Formula  System  Method  Remark  Result
atomic H adsorbate on Si-terminated tetragonal WSi2(112) with a preadsorbed N(CH3)2 density of 4.0 per nm²  1.24 nm² of surface per periodic cell  rev-vdW-DF2  -  Bader net charge Q_ads -0.64 e; change in surface work function after adsorption 0.06 eV; wavenumber of the stiffest harmonic adsorbate mode 1947 cm^-1
atomic I adsorbed on Ru(0001) precovered with 1.3 cod per nm²  1.59 nm² cell, cod: 1,5-cyclooctadiene  rev-vdW-DF2  -  Bader net charge Q_ads -0.23 e; change in surface work function after adsorption -0.04 eV; wavenumber of the stiffest harmonic adsorbate mode 121 cm^-1
NH2NH on EtCp-precovered Ir(211) (1.6 EtCp/nm²)  1.82 nm² of surface per periodic cell  rev-vdW-DF2  -  Bader net charge Q_ads -0.16 e; change in surface work function after adsorption -0.26 eV; wavenumber of the stiffest harmonic adsorbate mode 3367 cm^-1
SiH3SiH2 adsorbed on Ru/Si-terminated CsCl-type RuSi(110) precovered with 8.2 Si per nm²  0.97 nm² of surface per periodic cell  rev-vdW-DF2  the surface itself rearranges; an adsorbed state may be short-lived  Bader net charge Q_ads 0.14 e; change in surface work function after adsorption -0.16 eV; wavenumber of the stiffest harmonic adsorbate mode 2152 cm^-1
CH3 adsorbed on Al-terminated RuAl(100) precovered with 14.9 F per nm²  1.07 nm² cell  rev-vdW-DF2  the surface itself rearranges  Bader net charge Q_ads -0.64 e; change in surface work function after adsorption -0.24 eV; wavenumber of the stiffest harmonic adsorbate mode 3057 cm^-1
CH3OH on CO/Mo(321) at a precoverage of 9.0 CO/nm²  1.11 nm² of surface per periodic cell  rev-vdW-DF2  the layer has a lower arrangement that the search missed; the search may have missed a lower arrangement of the layer  Bader net charge Q_ads 0.09 e; change in surface work function after adsorption -0.60 eV; wavenumber of the stiffest harmonic adsorbate mode 3092 cm^-1
atomic O adsorbed on Al-terminated Ni2Al3(10-11)  -  rev-vdW-DF2  -  Bader net charge Q_ads -1.78 e; ΔΦ (after minus before adsorption) at one adsorbate per 1.21 nm² 0.03 eV; wavenumber of the stiffest harmonic adsorbate mode 468 cm^-1
aniline adsorbed on bare β-Si3N4(10-10)  associative (non-dissociative) adsorption at 0.76 nm⁻²  r2SCAN+rVV10  at best metastable, as a reacted form is lower in r2SCAN+rVV10; a bond of the surface opens  sum of the net atomic Bader charges over the adsorbate 0.12 e; vacuum energy level shift on adsorption -1.87 eV
H2 adsorbed on Rh(111) precovered with 11.9 F per nm²  1.01 nm² cell  rev-vdW-DF2  -  Bader net charge Q_ads 0.17 e; change in surface work function after adsorption -0.12 eV; wavenumber of the stiffest harmonic adsorbate mode 3101 cm^-1
SiH3SiHSiH3 on the Ni-precovered (7.8 atoms nm⁻²), Ni/Si-terminated NiSi(111) surface  1.16 nm² of surface per periodic cell  rev-vdW-DF2  an adsorbed state may be short-lived  Bader net charge Q_ads 0.09 e; change in surface work function after adsorption 0.06 eV; wavenumber of the stiffest harmonic adsorbate mode 2152 cm^-1
Co/Si-terminated CoSi2(110) with adsorbed CH3CNHCH  -  rev-vdW-DF2  -  Bader net charge Q_ads -1.28 e; ΔΦ (after minus before adsorption) at one adsorbate per 1.21 nm² -0.98 eV; wavenumber of the stiffest harmonic adsorbate mode 3335 cm^-1